Simulation summary

orthorhombic Cs2NaNbSe4 (Fddd, No. 70)
functional: r2SCAN+rVV10 with independent particles and HSE06's gap, at long wavelengths
long-wave birefringence by independent particles: 0.012
long-wave refractive index by independent particles: 2.10

monoclinic Ag2CdSiSe3S (Pc, No. 7)
functional: r2SCAN
formation energy: -0.49 eV per atom

rhombohedral KIrS2 (R-3m, No. 166)
functional: a photodiode's simulation (drift-diffusion, with HSE06's gap and carriers and r2SCAN+rVV10's spectrum)
remark: for evenly absorbed light, since the calculation absorbs none
photodiode bandwidth: 4.075 GHz
saturation current density: 713.2 A/cm²

orthorhombic palladium disulfide, temperature: 300
functional: HSE06+D3
lattice thermal conductivity along c at 300 K by the Boltzmann equation in HSE06: 5.21 W/(m K)

rhombohedral Sb2AsTe (R-3m, No. 166), (11-20) slab
functional: r2SCAN+rVV10
work function: 4.36 eV

trigonal AuGeTe (P3m1, No. 156)
functional: r2SCAN+rVV10, from the Fermi surface
mean plasma frequency: 7.59 eV

tetragonal NbZn2Ga (P4/mmm, No. 123)
functional: linear response in r2SCAN
electron-phonon coupling λ: 0.14

rhombohedral scandium carbodiimide (R-3c, No. 167)
functional: HSE06
computed least direct gap: 4.71 eV

orthorhombic CaZn2O3 (Cmc21, No. 36), temperature: 300, mass of: Ca, mass: 24.3
functional: Boltzmann equation in r2SCAN, with Ca's mass set to 24.3
share of the lattice thermal conductivity that is tunnelling between modes at 300 K by the Boltzmann equation in r2SCAN, with one element's mass changed: 4.22 %
share of the heat-carrying phonons' scattering that is by four-phonon collisions at 300 K by the Boltzmann equation in r2SCAN, with one element's mass changed: 12.8 %
free path beyond which half of the heat is carried at 300 K by the Boltzmann equation in r2SCAN, with one element's mass changed: 19.9 nm
lattice thermal conductivity along a at 300 K by the Boltzmann equation in r2SCAN, with one element's mass changed: 7.02 W/(m K)
lattice thermal conductivity along b at 300 K by the Boltzmann equation in r2SCAN, with one element's mass changed: 8.68 W/(m K)
lattice thermal conductivity along c at 300 K by the Boltzmann equation in r2SCAN, with one element's mass changed: 10.99 W/(m K)

orthorhombic CdAlSbS (Pca21, No. 29)
functional: r2SCAN
formation energy: -0.57 eV per atom

orthorhombic Nd2(CN2)NCl (Cmmm, No. 65)
functional: r2SCAN+rVV10
bulk modulus: 88 GPa

rhombohedral Li2Ca2Cu15 (R-3m, No. 166)
functional: r2SCAN
volume: 13.7 Å³ per atom

orthorhombic Nb8Fe (Fmmm, No. 69)
functional: r2SCAN+rVV10
formation energy: 0.05 eV per atom

pyrochlore lanthanum hafnate (Fd-3m, No. 227), (331) slab
functional: r2SCAN+rVV10
surface energy: 1.54 J/m²

TiPtSi (Pnma), (100) surface
functional: r2SCAN
surface energy: 2.42 J/m²

rhombohedral samarium
functional: r2SCAN
remark: 4f levels left out
computed band gap: 0.00 eV
lab value: band gap 0 eV (α, a metal, no gap)

trigonal scandium tellurate (P321, No. 150), (10-11) slab
functional: r2SCAN
remark: may be polar
surface energy: 1.35 J/m²

trigonal MnPtSeO6 (P-31c, No. 163)
functional: PBEsol+DMFT at 600 K with no U on the anions
photon energy at which an insulator's absorption reaches 5 per μm by DMFT: 2.2 eV
absorption coefficient at 633 nm by DMFT: 1.3 per μm
reflectance at 633 nm by DMFT: 25 %
gap of the paramagnet in DMFT's optics: 1.8 eV
solar absorptance of a 200 nm film by DMFT: 32.4 %

tetragonal Hf2TaVN2 (P4mm, No. 99)
functional: r2SCAN
volume: 13.2 Å³ per atom

Li2CdGe (Fm-3m)
functional: r2SCAN+rVV10
volume: 16.0 Å³ per atom

argyrodite Cu8SiS6
functional: r2SCAN
density: 5.24 g/cm³
energy above competing phases: 48 meV/atom
cohesive energy: 3.90 eV/atom
lab value: density 5.2 g/cm³ (theoretical density from X-ray cell)

hexagonal Sc4GeN3 (P63/mmc, No. 194), (10-10) slab
functional: r2SCAN
work function: 2.81 eV

orthorhombic LiSr3Tl (Pmmn, No. 59)
functional: r2SCAN+rVV10
density: 4.01 g/cm³
energy above competing phases: 43 meV/atom
cohesive energy: 2.18 eV/atom
states at Fermi level: 0.65 per eV per atom

orthorhombic CaSn2O5 (Pbam, No. 55)
functional: HSE06
computed band gap: 3.92 eV